First-principles data

Crystal & Space group & Method & Result & measured \\
\hline
hexagonal Ba$_7$H$_{12}$I$_2$ & P$\bar{6}$ & r²SCAN shifted to the HSE06 gap & refractive index at long wavelengths 1.99; electronic permittivity 3.96; refractive index at 589 nm 2.06; birefringence at long wavelengths 0.014; birefringence at 589 nm 0.021; Abbe number 19 & - \\
triclinic F$_3$KSn & P$\bar{1}$ & r²SCAN shifted to the HSE06 gap & refractive index at long wavelengths 1.66; electronic permittivity 2.77; refractive index at 589 nm 1.71; birefringence at long wavelengths 0.045; birefringence at 589 nm 0.059; Abbe number 21 & - \\
monoclinic F$_7$Hg$_3$Tl & C2/m & r²SCAN shifted to the HSE06 gap & refractive index at long wavelengths 1.86; electronic permittivity 3.46; refractive index at 589 nm 1.93; birefringence at long wavelengths 0.032; birefringence at 589 nm 0.033; Abbe number 15 & - \\
orthorhombic As$_2$CaMgRa & Cmc2$_1$ & r²SCAN+rVV10 shifted to the HSE06 gap & refractive index at long wavelengths 2.85; electronic permittivity 8.12; refractive index at 589 nm 3.43; birefringence at long wavelengths 0.075; birefringence at 589 nm 0.298; onset of direct absorption at 1 per μm 1.74 eV & - \\
triclinic CrLa$_2$O$_6$Zn & P$\bar{1}$ & r²SCAN+U shifted to the HSE06 gap & refractive index at long wavelengths 2.25; electronic permittivity 5.06; refractive index at 589 nm 2.35; birefringence at long wavelengths 0.155; birefringence at 589 nm 0.226; onset of direct absorption at 1 per μm 2.55 eV & - \\
FrRbBr2 & R-3m & r²SCAN+rVV10 shifted to the HSE06 gap & refractive index at long wavelengths 1.63; electronic permittivity 2.67; refractive index at 589 nm 1.66; birefringence at long wavelengths 0.004; birefringence at 589 nm 0.004; Abbe number 37 & - \\
trigonal BiCl$_6$NiTl & P312 & r²SCAN+U+rVV10 shifted to the HSE06 gap & refractive index at long wavelengths 1.96; electronic permittivity 3.83; refractive index at 589 nm 2.02; birefringence at long wavelengths 0.035; birefringence at 589 nm 0.037; Abbe number 21 & - \\
C10H10Cl4N4Zn & C2/c & r²SCAN+rVV10 shifted to the HSE06 gap & refractive index at long wavelengths 1.79; electronic permittivity 3.19; refractive index at 589 nm 1.83; birefringence at long wavelengths 0.296; birefringence at 589 nm 0.336; Abbe number 24 & - \\
orthorhombic CoS$_2$ & Pnma & r²SCAN shifted to the HSE06 gap & refractive index at long wavelengths 4.13; electronic permittivity 17.1; refractive index at 589 nm 4.63; birefringence at long wavelengths 0.388; birefringence at 589 nm 0.801; onset of direct absorption at 1 per μm 1.22 eV & CoS2 (pyrite type, Pa-3): refractive index 2.5 (at 496 nm) \\
Na2NbF7 & C2/c & r²SCAN shifted to the HSE06 gap & refractive index at long wavelengths 1.51; electronic permittivity 2.27; refractive index at 589 nm 1.52; birefringence at long wavelengths 0.024; birefringence at 589 nm 0.025; Abbe number 59 & - \\
triclinic AuBr$_6$PbTl$_2$ & P$\bar{1}$ & r²SCAN+rVV10 shifted to the HSE06 gap & refractive index at long wavelengths 3.29; electronic permittivity 10.8; refractive index at 589 nm 2.06; birefringence at long wavelengths 2.239; birefringence at 589 nm 1.290; onset of direct absorption at 1 per μm 0.97 eV & - \\
tetragonal IrO$_4$Ta & I4$_1$md & r²SCAN shifted to the HSE06 gap & refractive index at long wavelengths 2.60; electronic permittivity 6.74; refractive index at 589 nm 2.80; birefringence at long wavelengths 0.049; birefringence at 589 nm 0.007; onset of direct absorption at 1 per μm 2.60 eV & - \\